Computed values

r²SCAN+rVV10 with HSE06 band edges run on 2H-molybdenum diselenide, lead replacing molybdenum (remark: spin-orbit coupling matters here, and is left out) finished: transition level ε(0/-) measured from the VBM = 0.55 eV, transition level ε(0/-) measured down from the CBM = 0.84 eV, transition level ε(-/2-) measured from the VBM = 0.98 eV, transition level ε(-/2-) measured down from the CBM = 0.42 eV
r2SCAN meta-GGA run on a-InGaZnO (In:Ga:Zn = 1:3:6), Zn atom (bonded to 4 O; 2.82 Å from the defect) at interstitial H (charge -1; as H on metal; nearest metals Zn at 1.6 Å, Zn at 1.7 Å, Zn at 2.8 Å, Zn at 2.8 Å and Ga at 2.9 Å) (remark: such values missed their lab check; a learned potential made the glass; usually not the lowest form at this charge; includes a lasting rearrangement of the glass) finished: ⁶⁷Zn quadrupole coupling constant (C_Q) = 25.8 MHz, electric-field-gradient (EFG) asymmetry η = 0.77
r2SCAN meta-GGA run on amorphous In-Ga-Zn oxide (In:Ga:Zn = 2:1:3), O atom (bonded to 1 In, 1 Ga and 1 Zn at 1.84 to 2.08 Å), defect-free, quenched sample 5 (remark: such values missed their lab check; a learned potential made the glass) finished: oxygen-17 quadrupolar coupling C_Q = 4.86 MHz, electric-field-gradient (EFG) asymmetry η = 0.38
HSE06 on r²SCAN+rVV10 geometries run on slab model of the orthorhombic Pca21 ZrO2 (001) surface (free-standing, 8 cation layers), polar axis c, with 2 H2O taken up on each face per 27 Å² cell, faces named by its polarization as cut (remark: not checked against measurements; the film left that phase as it relaxed, and what it became depends on the search; sensitive to the arrangement of H) finished: vacuum level difference between the polar faces (positive minus negative) = -0.01 eV
r2SCAN meta-GGA run on amorphous gallium-zinc oxide (2:1 Ga:Zn), O atom (bonded to 1 Ga and 2 Zn; 2.85 Å from the defect) at an O vacancy (charge 0; the missing O was bonded to 3 Ga; nearest metals Ga at 1.4 Å, Ga at 1.5 Å, Ga at 2.8 Å, Ga at 3.4 Å and Ga at 3.6 Å) (remark: such values missed their lab check; a learned potential made the glass; includes a lasting rearrangement of the glass; the sign means little, as η is near 1) finished: oxygen-17 quadrupolar coupling C_Q = -3.75 MHz, electric-field-gradient (EFG) asymmetry η = 0.98
G0W0@ωB97X-D3(BJ)//ωB97X-D3(BJ) run on gaseous SiH2(NHMe2), name: (dimethylamine)dihydridosilicon (remark: not checked against measurements) finished: binding energy of occupied level 10 counted down from the HOMO, degenerate levels counted once = 22.4 eV, binding energy of occupied level 11 counted down from the HOMO, degenerate levels counted once = 24.1 eV, binding energy of occupied level 12 counted down from the HOMO, degenerate levels counted once = 30.0 eV
PBEsol on HSE06 geometries run on hexagonal lanthanum oxide, zirconium–oxygen defect pair (Zr_La–O_i), charge 0, spin 1/2, about Cs symmetry, nucleus: La with 7 O at 2.33 to 2.91 Å, 5.29 Å from the atom with the most spin (remark: this charge is never the stable one) finished: net unpaired spin inside the atomic Voronoi polyhedron = 0.000 electrons
LAK on r²SCAN geometries run on amorphous gallium-zinc oxide (5:1 Ga:Zn), O atom (bonded to 1 Ga and 2 Zn; 3.61 Å from the defect) at interstitial H (charge +1; as a hydroxyl; nearest metals Ga at 2.4 Å, Ga at 2.5 Å, Ga at 2.9 Å, Ga at 3.0 Å and Ga at 3.0 Å) (remark: such values missed their lab check; a learned potential made the glass) finished: oxygen-17 quadrupolar coupling C_Q = 4.71 MHz
r2SCAN meta-GGA run on wurtzite GaN (P63mc), Mn on Ga's site next to S on N's site, in its lowest form at each charge (remark: not checked against measurements) finished: ΔV_rel (q = +1, E_F = E_V) = 13.6 Å^3, relaxation volume (charge state +1, electron reservoir at the CBM) = 19.3 Å^3, gradient of formation energy against tensile biaxial strain, (001) plane, charge +1, p-type limit (E_F at VBM) = -287 meV/%, rate of change of the formation energy with uniaxial-stress tensile strain along [100], q = +1, Fermi energy at the valence band edge, lowest value over orientations = -144 meV/%, upper limit over orientations of the formation energy vs. tensile strain slope, uniaxial stress along [100], charge +1, Fermi energy at the valence band edge = -73 meV/%
RPBE run on substitutional gold impurity at the Σ5 (310)[001] symmetric tilt grain boundary in face-centered cubic copper, one Au atom per 0.20 nm² of boundary, pulled along its normal at 0 K with the lateral lattice held, 40-site bicrystal 3.6 Å across at its narrowest with boundaries 12 Å apart, strain counted from the clean bicrystal's length, tension positive finished: normal component of stress at 16.5% extension = 12.7 GPa, normal component of stress at 17.25% extension = 12.9 GPa
RPBE//r²SCAN+rVV10 run on SiO2(101) surface (α-cristobalite) bearing 4.9 OH/nm² as single silanols, reaction O-Ni(C5H5)* + H2O + H2O → O-Ni(OH)* + CpH + H2O (co-reactant's ligand exchange; following O-H* + NiCp2 → O-Ni(C5H5)* + CpH; the grafted Ni is bonded to one O of the surface), 1.63 nm² cell (remark: not checked against measurements) finished: coadsorption energy of the two molecules prior to reaction (negative when bound) = -0.62 eV, energy change on going from the separated reactants to the separated products = 0.74 eV, E(separated products, best site found) − E(separated reactants) = 0.73 eV, reaction energy from separated reactants to adsorbed products, before desorption = -0.07 eV, total E_des of the two product gases = 0.82 eV
G0W0@ωB97X-D3(BJ)//ωB97X-D3(BJ) run on gaseous RuF2(CO), name: carbonyldifluororuthenium (remark: not checked against measurements) finished: binding energy of occupied level 7 counted down from the HOMO, degenerate levels counted once = 13.3 eV, binding energy of occupied level 8 counted down from the HOMO, degenerate levels counted once = 13.8 eV, binding energy of occupied level 9 counted down from the HOMO, degenerate levels counted once = 14.0 eV, binding energy of occupied level 10 counted down from the HOMO, degenerate levels counted once = 14.7 eV, binding energy of occupied level 11 counted down from the HOMO, degenerate levels counted once = 15.1 eV, binding energy of occupied level 12 counted down from the HOMO, degenerate levels counted once = 15.5 eV
r²SCAN+rVV10 run on amorphous SiO2 (OH/Si = 1/6, modeled as Si36O75H6), reaction Si-OH + CH3OH → Si-OCH3 + H2O of one molecule with one Si-OH bond, at one 1.61 Å bond picked for a low transition state, with the attacked Si bonded to 4 O, and the leaving O to 1 H and 1 Si at an angle of 121° to the bond (remark: this method missed its lab check on reaction energies; the glass is a bond-switching model; includes a lasting rearrangement of the glass) finished: final-state energy relative to the free reactant molecule and pristine glass (by-product in the gas phase, negative if exoergic) = 0.30 eV
DFT-LDA run on Hf0.5Zr0.5O2 in the polar orthorhombic Pca2_1 structure with Se substituted on 1.56% of the anion sites, stress-free, one quasi-random Hf16Zr16O63Se cell finished: mean static dielectric constant at fixed strain = 23.3, static relative permittivity ε_r along the long axis a at constant strain = 21.1, static dielectric tensor component ε_22 at constant strain = 25.5, ε_cc(0) at fixed strain, c being the polar axis = 23.5
r²SCAN ΔSCF run on amorphous indium-gallium oxide (1:5 In:Ga), Ga atom (neighbours O at 1.85, 1.87, 1.91, 1.97 and 2.09 Å; nearest metal Ga at 2.87 Å), defect-free, quenched sample 3 (remark: not checked against measurements; a learned potential made the glass) finished: Ga 2p core-level binding energy shift relative to the Ga average in the defect-free film = -0.09 eV
r²SCAN+rVV10 run on Ta(110) with 7.3×10¹⁴ F/cm² on its terrace, etch step *TaOF + *F → TaOF2(g) (the Ta is an adatom, and takes F from the terrace), 1.23 nm² cell finished: zero-point-energy contribution to the activation barrier = -0.02 eV
TASK on r²SCAN geometries run on diamond-cubic Si (Fd-3m) with 3.12% of its atoms replaced by Zn (1.5×10²¹ cm⁻³), periodic array of neutral dopants, at the undoped r2SCAN lattice, no spin-orbit coupling (remark: not checked against measurements) finished: number of free holes per dopant atom = 2
r²SCAN+rVV10 run on surface-fluorinated monoclinic HfO2(-111) (F coverage: 18.3 atoms/nm²), top Hf atom (originally bonded to 6 F; already out on the surface, 6.3 Å from its lattice site) carrying 2 THF, in a rebuilt form of the surface, 1.31 nm² cell (remark: the surface has many rebuilt forms, and lower ones may exist; the surface is metastable, as it has a lower form) finished: Bader partial charge on the hafnium atom = 2.87 e, total Bader charge of the ligands = 0.25 e, outward displacement of the Hf atom = -0.07 angstrom, shortest surface bond of the Hf atom = 2.13 angstrom, residual coordination number of the Hf atom to the surface = 3
r2SCAN meta-GGA run on a-InGaZnO (In:Ga:Zn = 1:3:2), H atom (neighbours Zn at 1.63 Å (which has 3 O), Zn at 1.73 Å (3 O); nearest O at 2.74 and 2.84 Å) at an O vacancy holding one H (charge +1; as H on metal; the missing O was bonded to 1 Ga and 3 Zn; nearest metals Zn at 1.9 Å, Zn at 1.9 Å, Ga at 2.4 Å, Zn at 3.0 Å and Ga at 3.4 Å) (remark: such values missed their lab check, which had only other elements; a learned potential made the glass; the sign means little, as η is near 1) finished: ²H quadrupole coupling constant C_Q = 0.043 MHz, electric-field-gradient (EFG) asymmetry η = 0.97
PBEsol + Kubo-Greenwood run on non-crystalline Ru45Al30N25, melt-quenched, atoms at rest (remark: the same calculation in r2SCAN missed its lab check on glasses; its elements have begun to separate, so it may depend on the cell's size; not fully relaxed; a learned potential made the glass) finished: residual electrical resistivity ρ_res = 244 μΩ-cm
r²SCAN+rVV10//rev-vdW-DF2 run on atomic H adsorbed on Al-terminated RuAl(100) precovered with 13.0 H per nm², 1.07 nm² cell (remark: the same calculation in rev-vdW-DF2 missed its lab check on clean surfaces) finished: formation energy E_f with respect to gaseous H2 = -0.25 eV, ΔΔE_ads vs. clean surface (positive = weaker binding) = -0.15 eV
r2SCAN meta-GGA run on O_i near the interfaces of the HfO2/SiO2/Si(001) stack, 0.1 Å into the amorphous SiO2 from interface 2, the first interface of SiO2 with HfO2, bonded to 1 Hf + 1 O + 1 Si at charge 0, bonded to 1 Hf + 1 Si at charge -2, Fermi level at the VBM of Si, against O2 molecules (remark: one site in one model; not checked against measurements) finished: defect formation energy in charge state 0 = 0.95 eV
rev-vdW-DF2 on r²SCAN+rVV10 geometries run on fluorinated silica glass (SiOF) at 7 at.% F (simulated as Si36F8O68), reaction Si-F + H2S → Si-SH + HF of one molecule with one Si-F bond, at one 1.58 Å bond picked as typical, with the attacked Si bonded to F at 1.58, O at 1.60, O at 1.62 and O at 1.62 Å, and the leaving F to 1 Si (remark: not checked against measurements; the glass is a bond-switching model) finished: E(pre-reaction complex) − E(empty glass) − E(free molecule) = -0.41 eV
HSE06 hybrid DFT run on substitutional yttrium (Y_Al) near the interface in an amorphous Al2O3-on-InGa3Zn2O8 stack, both layers amorphous, 0.2 Å into the amorphous InGa3Zn2O8 from interface 1, at a site bonded to 5 O (remark: one site in one model; shallow levels aren't counted) finished: thermodynamically stable charge state for all Fermi levels in the gap of amorphous InGa3Zn2O8 = 0.00 e